Simulation summary

- gaseous Zn(CH2SiMe3)Cl⁻, doublet, anion of: chloro(trimethylsilylmethyl)zinc: ωB97X-D3(BJ) Zn Hirshfeld charge 0.01 e, Hirshfeld charge on the trimethylsilylmethyl ligand -0.54 e, Cl Hirshfeld charge -0.48 e, Hirshfeld spin density on Zn 0.76, Hirshfeld spin population on the trimethylsilylmethyl ligand 0.17, Hirshfeld spin density on Cl 0.07
- diamond cubic silicon, substitutional platinum impurity (Pt(Si)), charge state +1, 1 unpaired electron, free-carrier scattering neglected, defect concentration 1 × 10²⁰ cm⁻³, T = 300 K, RTA: PBEsol (partly with r²SCAN force constants) + T-matrix and Boltzmann transport (remark: the same calculation in r2SCAN missed its lab check on dopants that give free carriers; leaves out scattering by the defect's spin or reorientation; rough, as its electronic state depends on the k-points) phonon frequency f_50 at 50% of the accumulated κph 3.4 THz, MFP below which phonons contribute 50% of the lattice thermal conductivity 67 nm
- Al₃Pd₂ (space group P-3m1, #164), Pd excess of 0.2 at.%: PBEsol + dilute-defect thermodynamics (remark: the same calculation in r2SCAN missed its lab check on diffusion in compounds) effective Ea of diffusion by the Al vacancy mechanism at 300 °C, basal plane, sum of formation and migration energies 2.78 eV, effective Ea of diffusion by the Pd vacancy mechanism at 300 °C, basal plane, sum of formation and migration energies 3.44 eV, effective activation energy for Al interstitial-mediated diffusion in the basal plane at 300 °C (formation + migration) 1.65 eV, effective activation energy for Pd interstitial-mediated diffusion in the basal plane at 300 °C (formation + migration) 2.09 eV
- w-AlN:Gd with Gd at 33.3% of cation sites, (0001) thin film, in-plane biaxial strain -2%, one Al₃₂Gd₁₆N₄₈ quasirandom supercell, homogeneous ferroelectric switching along the path through the planar h-BN-like configuration: LDA (remark: not checked against measurements) energy barrier for polarization reversal 465.0 meV per formula unit, energy difference between the reversed and initial states at fixed dopant positions 4.5 meV per formula unit
- bare W(110), O atom (in CO; bonded to C, and to W of the surface) of reacted tricarbonyl(1,3-cyclohexadiene)ruthenium (split into C8H8O2Ru (on W) and CO (on W)), coverage 0.88 per nm²: PBEsol ΔSCF on r²SCAN+rVV10 geometries (remark: its lab check passed, but had no case like this; other products may be lower) BE(O 1s) relative to the Fermi edge with single-line experimental calibration 531.16 eV
- the gas-phase dissociation PF2Cl⁺ → PF2⁺ + Cl: ωB97M-V//ωB97X-D3(BJ) (remark: not checked against measurements) 0 K dissociation energy 1.78 eV
- gaseous CoCp(CO)(PF3): PBE0-D3(BJ) shortest Co–C bond distance between the central atom and a ligand 1.719 angstrom, longest center-to-ligand Co-C distance 2.087 angstrom, d(Co-P), centre to ligand 2.012 angstrom, IAO charge on the central Co 0.49 e, net atomic charge of the central cobalt atom by Bader partitioning 0.43 e
- bare Cu(111), trimethylaluminium adsorbed on a full inhibitor layer of butanethiol (bound by BuSH → C4H9S* + ½ H2; 6.1 per nm²), less one molecule per cell,, 1.48 nm² cell: r²SCAN+rVV10 (remark: not checked against measurements) molecular E_ads, negative for exothermic adsorption -0.55 eV
- Pd (palladium) (space group Fm-3m, #225), interstitial nitrogen diffusion, p(N₂) = 1 bar, dilute-solution approximation, compound formation neglected: PBEsol + harmonic transition-state theory on rescaled r²SCAN geometries and vibrations (remark: the same calculation in r2SCAN missed its lab check on diffusivities; run without spin, though r2SCAN would give the crystal moments) log₁₀ of the permeability Φ (atoms m⁻¹ s⁻¹) at 100 °C -11.5, log₁₀ of the permeability Φ (atoms m⁻¹ s⁻¹) at 400 °C 1.8, log₁₀ of the permeability Φ (atoms m⁻¹ s⁻¹) at 800 °C 8.0
- low-density amorphous InGaZnO₄ (5.53 g/cm³), O atom (bonded to 2 In and 2 Zn; 3.06 Å from the defect) at interstitial H (charge -1; as a hydroxyl; nearest metals In at 2.5 Å, In at 2.7 Å, Zn at 2.7 Å, In at 2.7 Å and In at 2.9 Å): HSE06 on r²SCAN geometries (remark: such values missed their lab check; a learned potential made the glass; metals trap two of the electrons, and in HSE06 such forms are almost never as stable as charge +1; includes a lasting rearrangement of the glass) ¹⁷O quadrupolar coupling constant C_Q -2.28 MHz
- adsorbed MoO₂Cl₂ on the hydroxylated (-111) surface of monoclinic ZrO₂, with 4.5 bridging OH groups per nm², 0.75 intact molecules per nm²: rev-vdW-DF2//r²SCAN+rVV10 (remark: not checked against measurements; a bond of the surface opens) binding energy to the surface (negative if bound) -2.21 eV
- aqueous hydrolysis of Si(OH)F₂-OH at the Si–O linkage, neat H₂O, associative path, 3 added explicit H₂O: PBE0-D3(BJ)/SMD//B3LYP-D4 (remark: this method missed its lab check; the change with temperature is unreliable; a lower path may exist) log10 of the per-bond transition state theory rate in s⁻¹ at 80 °C in pure H2O 1.7, log10 of the per-bond transition state theory rate in s⁻¹ at 160 °C in pure H2O 2.2
- reaction of adsorbed HCl with adsorbed O to give adsorbed OH and adsorbed Cl on the (100) surface of CoSi terminated by both Co and Si: RPBE//rev-vdW-DF2 (remark: not checked against measurements) reaction energy at infinite separation of the adsorbed species -1.27 eV
- non-crystalline In–Ga–Zn oxide with [In]:[Ga]:[Zn] = 1:1:2, O atom (bonded to 1 In, 1 Ga and 2 Zn; 3.10 Å from the defect) at an O vacancy holding one H (charge -1; as H on metal; the missing O was bonded to 3 In and 1 Zn; nearest metals Zn at 1.9 Å, In at 2.2 Å, In at 2.6 Å, In at 3.1 Å and Zn at 3.7 Å): HSE06 on r²SCAN geometries (remark: such values missed their lab check; a learned potential made the glass; metals trap two of the electrons, and in HSE06 such forms are almost never as stable as charge +1; includes a lasting rearrangement of the glass) ¹⁷O quadrupolar coupling constant C_Q 3.07 MHz
- zinc-blende Ge₀.₅Si₀.₅, yttrium substituting for silicon (Y(Si)): HSE06 (remark: not checked against measurements) q_max (stable charge states) 1 e, minimum stable charge state -1 e
- CoGe₃La (space group I4mm, #107), r2SCAN-relaxed structure: r²SCAN + SOC + Boltzmann transport with a constant mean free path (remark: the same calculation in r2SCAN missed its lab check) apparent Hall density at T = 295 K based on the magnitude of the average RH 6.42 ×10²² cm⁻³, Hall mobility at 295 K divided by the mean free path in nm 0.463 cm²/(V s)